{"formula": "BaAg2SiS3Se", "sg": "P1, No. 1", "xc": "MACE-MPA-0 (machine-learned potential)", "V/N [Å³ per atom]": 24.4}
{"formula": "Zr2Fe8SiGe3", "sg": "Amm2, No. 38", "case": "nonmagnetic calculation", "xc": "GGA-PBEsol", "V/N [Å³ per atom]": 12.6}